Compound  Case  Method  Remark  log10 of the site-normalised net rate (s⁻¹) at 150 °C, parallel reactions not considered  log10 of the site-normalised net rate (s⁻¹) at 250 °C, parallel reactions not considered  log10 of the site-normalised net rate (s⁻¹) at 350 °C, parallel reactions not considered
amorphous Al2O3 with 7.2×10¹⁴ OH/cm²  reaction O-H* + AlMe2(OiPr) → O-AlMe(OiPr)* + CH4 (AlMe2(OiPr) = isopropoxodimethylaluminium) at a full inhibitor layer of (dimethylamino)trimethylsilane (bound by SiMe3(NMe2) + H* → SiC3H9* + C2H7N; 2.7 per nm²), less one molecule per cell,, lateral cell area 1.11 nm², under 10 Pa of gas  transition-state theory on rev-vdW-DF2//r2SCAN+rVV10  not checked against measurements; one patch of a glass that a learned potential made; the slab has a lower form; with estimated vibrations  4.4  4.3  4.3
amorphous HfO2 with 6.7×10¹⁴ OH/cm²  reaction [C6H5N]H* + HfCp(NMe2)3 → [C6H5N]Hf(C5H5)(NMe2)2* + HNMe2 (HfCp(NMe2)3 = (cyclopentadienyl)tris(dimethylamido)hafnium) at a full inhibitor layer of aniline (bound by aniline + OH* → C6H6N* + H2O; 4.2 per nm²), less one molecule per cell,, lateral cell area 1.19 nm², under 10 Pa of gas  transition-state theory on optB88-vdW//r2SCAN+rVV10  not checked against measurements; an unconfirmed saddle; one patch of a glass that a learned potential made; the separated products may be too high; with estimated vibrations  -15.1  -13.6  -12.6